r²SCAN-D4//ωB97X-D3(BJ) gives the gas-phase silylation Ru(EtCp)2 + SiH4 → Ru(EtCp)(SiH3) + EtCpH (EtCpH: 1-ethylcyclopentadiene) (remark: not checked against measurements) an enthalpy of the singlet transition state for step 1 of 2 relative to the separated reactants at 298 K of 135.4 kJ/mol. RPBE//rev-vdW-DF2 gives decomposition of adsorbed Ir(CH₃)F₅ to adsorbed IrF₅ and adsorbed CH₃ on Al/Ir-terminated IrAl(110) (remark: this method puts whole depositions too far uphill) an energy of reaction with all species adsorbed separately of -0.83 eV. rev-vdW-DF2 with HSE06 band edges gives Hᵢ in zinc monoxide (using elemental reference phases for the atomic chemical potentials) (remark: not checked against measurements) a defect formation enthalpy with the Fermi energy at midgap of -0.20 eV and an energetically most favorable charge state, Fermi level halfway between VBM and CBM of 1 e. r²SCAN predicts that O on N's site next to O on N's site in wurtzite AlN in P63mc (in its lowest form at each charge) (remark: the pair may not be bound; not checked against measurements) has a (+2/0) thermodynamic transition level above the valence band edge of 3.74 eV, a dε(+2/0)/dP, referenced to the VBM of 19 meV/GPa and a ∂(E_CBM − ε(+2/0))/∂P of 23 meV/GPa. HSE06 ΔSCF on r²SCAN+rVV10 geometries predicts that a Hf atom (bonded to 3 N and 5 C, and to O of the surface) of intact adsorbed HfCp(NMe2)3 on dried non-crystalline SiO₂ with strained, surface-exposed Si and free OH at an areal density of 1.4 nm⁻² (surface concentration Γ = 0.69 nm⁻²) (remark: not checked against measurements; one small patch, and a learned potential made the glass; the surface is metastable, as it has a lower form; partly dissociated, with a bond stretched by over 18%; less sure for a transition metal in a compound) has a Hf 4f7/2 core-level shift relative to Hf bonded to 3 N and 5 C in gas-phase HfCp(NMe2)3 of 2.02 eV. PBE0-D3(BJ)//ωB97X-D3(BJ) predicts that the gas-phase ion-pair formation e⁻ + AlF3(NCMe) → AlF2(NCMe)⁺ + F⁻ + e⁻ (NCMe: acetonitrile) (remark: not checked against measurements) has an Eth (thermochemical, 0 K) of 9.56 eV. a collision-limit estimate on PBE0-D3(BJ) with Lindemann falloff predicts that the gas-phase reaction Co(CO)3(NO) → Co(CO)3 + NO (remark: not checked against measurements) has a decadic logarithm of the maximum rate coefficient in s⁻¹ at 300 °C in 100 Pa of N₂ of 1.2. ωB97X-D3(BJ) gives the gas-phase oxidative addition PtCl2(CO)2 + CH4 → PtH(CH3)Cl2(CO)2 a C–H distance in the product (broken bond) of 2.44 Å, a C–H Mayer bond order in the product (broken bond) of 0.06, a new Pt–C bond length in the product of 2.06 Å, a product Mayer bond order for the newly created Pt–C bond of 0.88, a new Pt–H bond length in the product of 1.54 Å and a product Mayer bond order for the newly created Pt–H bond of 0.84. ωB97M-V//r²SCAN+rVV10 gives the reaction Mn(CO)* + CO(g) → Mn(CO)2* at a top Mn atom (originally bonded to 5 Cl) on MnCl₂(10-14) (1.58 nm² supercell) (remark: not checked against measurements; a state may be metastable) a ΔE_uptake of the ligand of 0.41 eV. rev-vdW-DF2 predicts that adsorbed cyclo-CCHCH(O)CHCH on the (110) surface of tungsten (remark: some starts fell apart, so it may be short-lived) has an adsorbate net charge from Bader charge analysis of -1.89 e, an adsorption-induced work function change at a coverage of one adsorbate per 1.14 nm² of -0.51 eV and a highest-frequency harmonic mode of the adsorbate of 3054 cm⁻¹. LAK on r²SCAN geometries gives an O atom (bonded to 2 In and 1 Zn; 2.69 Å from the defect) at an O vacancy holding one H (charge +1; as H on metal; the missing O was bonded to 2 In and 1 Zn; nearest metals Zn at 1.9 Å, In at 1.9 Å, In at 2.1 Å, Zn at 3.4 Å and Zn at 3.5 Å) in indium zinc oxide (amorphous, 1 In per 1 Zn) (remark: such values missed their lab check; a learned potential made the glass) an electric quadrupole coupling constant C_Q of the O-17 nucleus of 4.00 MHz. GGA-PBEsol gives anatase-type TiO₂ with Ti-site co-doping by 1 Zn and 2 Sb per 8 formula units (most stable of the configurations tested, unstressed, P2 space group, axes in the ideal anatase setting with a ≤ b) (remark: not checked against measurements) a length of lattice vector a of 3.819 Å, a unit cell parameter b of 3.819 Å, a unit cell parameter c of 9.853 Å and a cell volume divided by the number of formula units of 35.93 Å^3. RPBE//rev-vdW-DF2 predicts that CH₂CHCHC on the Al/Ni-terminated (110) surface of NiAl (remark: the same calculation in rev-vdW-DF2 missed its lab check) has a ΔE_form (ref. CH₄(g) and H₂(g)) of 6.05 eV. HSE06 on r²SCAN geometries gives a Zn atom (neighbours O at 1.91, 1.98, 1.98 and 2.09 Å; nearest metal Zn at 2.98 Å; 2.79 Å from the defect) at interstitial H (charge +1; as a hydroxyl; nearest metals In at 2.4 Å, In at 2.7 Å, Zn at 2.8 Å, Ga at 2.8 Å and In at 2.9 Å) in non-crystalline InGaZnO₄ (remark: such values missed their lab check; a learned potential made the glass) a ⁶⁷Zn NMR quadrupolar coupling parameter C_Q of -26.1 MHz and an EFG asymmetry parameter η of 0.39. rev-vdW-DF2 gives AlCl₂F on the Al/Rh-terminated (110) surface of RhAl (remark: this method missed its lab check on binding energies; some starts fell apart, so it may be short-lived) a harmonic free energy of adsorption at 10 Pa and 200 °C of -0.73 eV, a harmonic free energy of adsorption at 10 Pa and 300 °C of -0.46 eV and a harmonic free energy of adsorption at 10 Pa and 400 °C of -0.21 eV. B2GP-PLYP-D3(BJ)//ωB97X-D3(BJ) gives gaseous RhH(CO)2 (name: dicarbonylhydridorhodium) (remark: not checked against measurements) a vertical ionization energy of 8.43 eV, an adiabatic IP of 8.25 eV, a vertical electron affinity of 1.00 eV, an EA_ad of 1.39 eV and an anion vertical electron detachment energy (VEDE) of 2.04 eV. PBEsol with a finer k-mesh on r²SCAN+rVV10 geometries gives a shorted metal-ferroelectric-metal structure of Pca2_1 Hf₀.₅Zr₀.₅O₂(001) with Ti-terminated TiN(111) as top and bottom electrodes (film: 8 cation layers of ordered alloy, electrodes: rock-salt TiN strained to film, model: abrupt and single-domain, P reference: cubic fluorite, top interface: 1/2 F added per outermost cation, P direction: away from top) (remark: the same calculation in HSE06 missed its lab check) an electron SBH at the interface on the tail side of the polarization vector of 0.46 eV, an electron injection barrier at the electrode to which the polarization points of 0.47 eV, a hole barrier height for polarization directed away from the interface of 3.56 eV and a hole barrier Φh at the interface with positive bound polarization charge of 3.55 eV. HSE06 on r²SCAN+rVV10 geometries gives an unsupported 8-cation-layer (001) slab cleaved from ferroelectric o-HfO₂ (Pca21) (P ∥ c, OH⁻(ads) on the P+ face and H⁺(ads) on the P− face, 1 of each per 26 Å² cell) (remark: not checked against measurements) a surface formation energy (mean of both faces, relative to the crystal and free H2O at 0 K) of 1.28 J/m2, an E − E_ref (ref.: bulk monoclinic P21/c with isolated H₂O at 0 K) of 334.9 meV per cation and an E(parent bulk) − E(monoclinic P21/c bulk) of 72.4 meV per cation. DD-RSH-CAM gives Ge_S in CdI2-type hafnium(IV) sulfide (remark: a charge may not be stable; a further charge may be stable) a lowest stable charge state of -2 e. transition-state theory on ωB97M-V//r²SCAN+rVV10 predicts that the reaction SiH2Cl2(g) → SiH2Cl* + Cl* (dissociative adsorption) at the two atoms of one dimer (bare Si and bare Si) on otherwise H-covered Si0.5Ge0.5(001)-2×1, strained to the lattice of Si (−2.0%) (2.36 nm² cell) (remark: r2SCAN+rVV10 missed its lab check on barriers; one random arrangement of the alloy) has a decadic logarithm of the rate per available site in 1/s, from the gas phase over the barrier, at 1 Torr and 400 °C of 3.6, a decadic logarithm of the rate per available site in 1/s, from the gas phase over the barrier, at 1 Torr and 600 °C of 3.1, a decadic logarithm of the rate per available site in 1/s, from the gas phase over the barrier, at 1 Torr and 800 °C of 2.8, a decadic logarithm of the rate per available site in 1/s, from the gas phase over the barrier, at 1 Torr and 1000 °C of 2.7, a log₁₀ of the first-order rate constant for reaction from the adsorbed state, in s⁻¹, at 400 °C of 10.8 and a log₁₀ of the first-order rate constant for reaction from the adsorbed state, in s⁻¹, at 600 °C of 11.0. r²SCAN gives aluminum(III) oxide in R-3c (corundum structure, (01-12)[01-1-1] shear, all other stress components relaxed) an interatomic distance of the most elongated Al-O neighbor pair at 17.5% applied shear strain of 1.935 Å, an interatomic distance of the most elongated Al-O neighbor pair at 21% applied shear strain of 1.954 Å, an interatomic distance of the most elongated Al-O neighbor pair at 24.5% applied shear strain of 1.979 Å and an interatomic distance of the most elongated Al-O neighbor pair at 28% applied shear strain of 2.030 Å. r²SCAN+rVV10 predicts that a zero-bias junction of w-Al₀.₆₇Sc₀.₃₃N(0001) with N-terminated VN(111) on both sides (single-domain film 8 cation planes thick, atomically sharp contacts, less abundant cation ordered in zigzag chains, rock-salt VN strained to match the film, interface at the head of the polarization vector) (remark: not checked against measurements; an electrode reconstructed) has a surface density of contacts between the film's Al and the electrode's V of 3.6 per nm², a shortest contact distance between film Al and electrode V atoms of 3.10 Å, an average Al(film)–V(electrode) contact distance of 3.10 Å, a surface density of contacts between the film's Sc and the electrode's V of 10.9 per nm², a shortest contact distance between film Sc and electrode V atoms of 3.27 Å and an average Sc(film)–V(electrode) contact distance of 3.28 Å. LAK ΔSCF on r²SCAN geometries gives an In atom (with a share of the trapped electrons; neighbours O at 2.15, 2.19 and 2.35 Å; H at 2.09 Å; nearest metal In at 2.75 Å; 1.44 Å from the defect) at an O vacancy holding one H (charge -1; as H on metal; the missing O was bonded to 3 In; nearest metals In at 1.4 Å, In at 2.1 Å, In at 2.3 Å, Zn at 2.9 Å and Zn at 3.3 Å) in amorphous mixed oxide of indium, gallium and zinc in the atomic proportions 4:2:3 (remark: not checked against measurements; a learned potential made the glass; it may ionize in a larger cell; metals trap two of the electrons, and in HSE06 such forms are almost never as stable as charge +1; without the cell's charged background, about 0.2 eV higher per unit of positive charge) a ΔBE(In 3d) relative to the In mean in the defect-free film of -0.24 eV. LAK on r²SCAN geometries gives a Zn atom (bonded to 4 O at 1.91 to 2.19 Å) in amorphous mixed oxide of indium, gallium and zinc in the atomic proportions 2:1:2 (pristine, quenched model 3) (remark: such values missed their lab check; a learned potential made the glass) a ⁶⁷Zn NMR quadrupolar coupling parameter C_Q of 34.5 MHz.